Computed values

ordered GaSe<sub>0.5</sub>S<sub>0.5</sub> in P-3m1, trigonal, 2D sheet, thickness 1 layer
functional: HSE06@PBE
remark: doubtful
electron affinity (EA): 3.3 eV

ordered Sc<sub>0.5</sub>Al<sub>0.5</sub>N(110) slab in P4/mmm, tetragonal, 6.4 Å thick film
functional: SCAN
electron affinity (EA): 2.1 eV

SnF2 in P41212, (001) surface, 6.3 Å film
functional: PBEsol
electron affinity (EA): 2.8 eV

Nb<sub>2</sub>SeS<sub>3</sub>Br<sub>4</sub> in Cm, monoclinic, 2D sheet, 3 layers thick
functional: r2SCAN+D3(BJ)
electron affinity (EA): 4.2 eV

Sb2Se3, sheet
functional: LDA
electron affinity (EA): 4.8 eV

MgZnBr4, sheet
functional: revPBE+D3(BJ)
electron affinity (EA): 3.3 eV

ordered GaTe<sub>0.5</sub>Se<sub>0.5</sub>, 2D sheet
functional: r2SCAN+rVV10
remark: doubtful
electron affinity (EA): 3.7 eV

InGa<sub>3</sub>AsPSb<sub>2</sub>(010) slab in Cm, monoclinic, 6.3 Å thick film
functional: LDA
electron affinity (EA): 4.8 eV

R8 silicon(10-11) slab in R-3, rhombohedral, film thickness: 19.8 Å, termination: H
functional: PBE
electron affinity (EA): 4.1 eV

scacchite (MnCl2) in R-3m, sheet, 3 layers
functional: LDA
remark: not the ground state
electron affinity (EA): 5.1 eV

GeSb2Se4, Te substituting for Se (site 4 of 4) in a sheet, 1 in 16
functional: HSE06@PBE
remark: doubtful: the step to a band edge, which was taken from another method's bands, may not hold here
electron affinity (EA): 4.4 eV

BaLiTeF(100) slab in P4/nmm, tetragonal, 4.5 Å thick film
functional: PBE0@PBE
electron affinity (EA): 2.0 eV

Ge<sub>2</sub>N<sub>2</sub>O(010) slab in Cmc2<sub>1</sub>, orthorhombic, 8.8 Å thick film
functional: PBE
electron affinity (EA): 4.9 eV

In<sub>3</sub>AlGa<sub>2</sub>S<sub>3</sub>Se<sub>3</sub>, tellurium substituting for selenium in a sheet, on 1 of 9 sublattice sites
functional: HSE06@PBE
electron affinity (EA): 3.8 eV

niobium(V) oxide(010) slab in Pmmn, orthorhombic, 19.3 Å thick film
functional: BLYP
electron affinity (EA): 4.4 eV
observed: Nb2O5 (phase not stated): electron affinity = 4.33 eV

gallium orthophosphate(100) slab in I-4, tetragonal, 4.9 Å thick film
functional: PBEsol
electron affinity (EA): 5.2 eV

NaBiS2, (11-20) film, about 8 Å thick ({110} on the underlying cubic axes)
functional: PBEsol
electron affinity (EA): 3.0 eV

Sb<sub>2</sub>SeTe<sub>2</sub>(010) slab in Cm, monoclinic, 8.4 Å thick film
functional: PBE
electron affinity (EA): 4.0 eV

ordered SnSe<sub>0.5</sub>S<sub>1.5</sub> in P-3m1, trigonal, 2D sheet, 2 layers thick
functional: PBE0@PBE
electron affinity (EA): 4.7 eV

rutile-type silicon dioxide(110) slab, 15.0 Å thick film
functional: PBE
electron affinity (EA): 4.1 eV
observed: SiO2 (amorphous): electron affinity = 0.9 eV (298 K)

NaInSeTe(100) slab in C2/m, monoclinic, 8.0 Å thick film
functional: HSE06@PBE
electron affinity (EA): 3.7 eV

alpha-Sn in Fd-3m, (001) surface, 14.9 Å film, hydrogen-capped
functional: LDA
electron affinity (EA): 4.5 eV

GeSi<sub>5</sub>(11-20) slab in P3m1, trigonal, film thickness: 7.7 Å, termination: H
functional: SCAN
electron affinity (EA): 3.4 eV

sodium tetrathiostannate(001) slab in P-42<sub>1</sub>c, tetragonal, 14.0 Å thick film
functional: PBE
electron affinity (EA): 3.8 eV

calcium orthostannate(100) slab in Pbam, orthorhombic, 8.6 Å thick film
functional: LDA
electron affinity (EA): 4.0 eV

monoclinic hafnia(010) slab, 5.2 Å thick film
functional: PBE
electron affinity (EA): 1.8 eV
observed: HfO2 (phase not stated): electron affinity = 2.7 eV

ordered Cd<sub>0.5</sub>Zn<sub>0.5</sub>Te(110) slab in I-42d, tetragonal, 4.4 Å thick film
functional: HSE06
electron affinity (EA): 2.9 eV

ZnGeCSe in R3m, (11-20) surface, 7.1 Å film
functional: PBE
electron affinity (EA): 4.3 eV

ordered Mg<sub>0.5</sub>Zn<sub>0.5</sub>O(010) slab in Cm, monoclinic, 6.5 Å thick film
functional: r2SCAN
electron affinity (EA): 3.2 eV

sodium yttrium fluoride, (11-20) thin film, approx. thickness: 8 Å, orientation: {110} (parent cubic basis), substitution: Sc for outermost Y
functional: PBEsol
electron affinity (EA): 1.6 eV

zinc-blende AlP in F-43m, (110) surface, 7.7 Å film
functional: PBE
electron affinity (EA): 4.3 eV

zinc-blende indium(III) nitride(110) slab, 16.1 Å thick film
functional: AM05
electron affinity (EA): 4.8 eV
observed: InN (P63mc): electron affinity = 5.8 eV (approximate)